Simulation summary

Zn6TeS5 (space group P31m) by DFT (PBEsol) -> harmonic average of the effective mass of holes over crystal directions 0.387 m_0, Voigt–Reuss–Hill shear modulus 31.36 GPa, polycrystalline Young's modulus (Hill) 82.16 GPa, C11 115.7 GPa, C12 53.93 GPa
intermetallic FeCdGa5 (space group Ama2) by r2SCAN meta-GGA -> atomic volume 16.0 Å^3/atom
Rb2SeCl4Br2 (space group I4/mmm) by optPBE-vdW -> calculated E_gap 2.25 eV
Cs2TiWN4 (space group I-4) by HSE06 hybrid DFT -> C33 116.4 GPa, C44 51.39 GPa, ν_VRH 0.290, isotropic aggregate VP 4.810 km/s, transverse elastic wave velocity in the polycrystal 2.617 km/s, ΘD (elastic) 319.2 K
zirconium silicide (Zr5Si4) (space group R-3m) by MACE-MPA-0 (machine-learned potential) -> atomic volume 20.1 Å^3/atom
VSe2 (space group P-3m1), spins alternating (0001) planes by rev-vdW-DF2 (remark: doubtful) -> total magnetic moment per atom 0.00 μB per atom
Mg4IrPtIn2 (space group P-6m2) by MACE-MPA-0 (machine-learned potential) -> formation energy -0.44 eV per atom
Mg3ZnSeS2Te (space group C2) by DFT (PBEsol) -> atomic volume 24.8 Å^3/atom
B8 beryllium selenide, under 2 GPa pressure by HSE06 hybrid DFT -> atomic volume 14.3 Å^3/atom
LiFeBr2I2 (space group C2), under biaxial strain of +0.75% in the (001) plane by HSEsol -> harmonic average of the effective mass of holes over crystal directions 3.256 m_0, maximum site-projected spin moment 3.952 Bohr magnetons
rubidium chromium selenide (RbCrSe2) (space group R-3m) by PET-OMat-S (machine-learned potential) -> wavenumber of the lowest-lying optical phonon at the Brillouin zone centre (negative if imaginary) 69.26 1/cm
Zr4Si2CN (space group P-3m1) by r2SCAN meta-GGA -> formation energy -1.06 eV per atom
W3MoSe4Te4 (space group Cm) by r2SCAN+D3(BJ) (remark: doubtful) -> effective mass of electrons 0.51 m_0
Na9NTe3 (space group Pm-3m) by DFT (PBEsol) (remark: doubtful) -> harmonic average of the effective mass of holes over crystal directions 1.428 m_0
cubic inverse perovskite Ca3GeO, +3% biaxial (001) strain at constant perpendicular cell length by HSE06 hybrid DFT (remark: doubtful) -> median of the energy distribution of optical transitions 3.386 eV
intermetallic InBi2 (space group P6/mmm), uniaxial [1-100] strain of -0.8% by r2SCAN meta-GGA -> atomic volume 31.3 Å^3/atom
neptunium rhodium germanide (NpRh2Ge2) (space group I4/mmm) by DFT-LDA -> total magnetic moment per atom 0.81 μB per atom
CdZn4Se5 (space group I4/mmm) by DFT (PBEsol) -> formation energy -0.40 eV per atom
cesium silver oxide (CsAgO2) (space group Cmcm) by G0W0+BSE -> binding energy E_bind of the lowest momentum-direct exciton 2.015 eV, excitation energy of the lowest-lying bright excitonic state 3.506 eV
barium tantalum niobium oxide (Ba4TaNbO9) (space group P3c1) by r2SCAN meta-GGA -> harmonic average of the effective mass of holes over crystal directions 3.159 m_0
calcium ruthenium carbide (CaRuC) (space group P4/nmm) by DFT (PBEsol) -> atomic volume 18.5 Å^3/atom
lead niobium tantalum oxide (Pb2NbTaO6) (space group P4/mmm), under 12 GPa pressure by r2SCAN-L -> calculated E_gap 0.00 eV
intermetallic MnFe3PtPd (space group Pmm2) by PET-OMat-S (machine-learned potential) -> atomic volume 12.7 Å^3/atom
BF2 (space group P2_1/c), under 0.5 GPa pressure by rev-vdW-DF2 -> calculated lowest direct band-gap energy E_dir 4.890 eV
TiSn3S4Te4 (space group C2) by DFT (PBEsol) -> formation energy -0.44 eV per atom
BaVSSe2 (space group Amm2), FM by DFT (PBEsol) -> DOS spin polarization near EF 71.71 %, maximum site-projected spin moment 0.938 Bohr magnetons
BaPtTeS6 (space group P-31c) by r2SCAN meta-GGA -> harmonic average of the effective mass of holes over crystal directions 1.874 m_0, relative energy E_rel (reference: P312 ordering) 0.127 meV/atom
intermetallic Ag3Zn (space group Pm-3m), lattice parameters set to Ag3Hg values by DFT-LDA -> electronic density of states near the Fermi level (within about 0.2 eV) 0.280 states/eV per atom, Fermi velocity averaged over the Fermi surface 11.52 10⁵ m/s
In6BP2Sb5 (space group R3m) by r2SCAN meta-GGA -> electronic density of states near the Fermi level (within about 0.4 eV) 0.093 states/eV per atom
vanadium tin titanium sulfide (VSnTiS6) (space group Cm) by rev-vdW-DF2 -> formation energy -0.94 eV per atom
CO2 (space group Pnma), started as Pnma by SCAN (remark: doubtful: it includes the strain energy of another functional's geometry) -> formation energy -1.35 eV per atom
Be3Hg3SeTe5 (space group P3m1), uniaxial [0001] strain of -1% by r2SCAN meta-GGA -> unit cell dimension a 4.253 angstrom, c-axis lattice parameter 21.22 angstrom, mass per unit volume 6.721 g cm⁻³, mean NN distance 2.513 angstrom, smallest first-neighbour distance of selenium 2.208 angstrom, largest Se–ligand distance in the first coordination shell 2.208 angstrom